We ran r2SCAN+U on tetragonal nickel tantalate(1 0 0) (P42/mnm) (3 O termination above NiTa2, from the bulk band edges) and found that its ionization energy is 8.44 eV.
We ran r2SCAN on a random alloy of La0.25Gd1.75O3 (P-3m1) and found that its mean nearest neighbour distances (La–O) is 2.49 Å and its mean nearest neighbour distances (Gd–O) is 2.42 Å.